Crystal & Space group & Theory & V/N [A^3/atom] \\
\hline
Ru2Ga3 & I4/mmm & DFT-HSE06 & 13.7 \\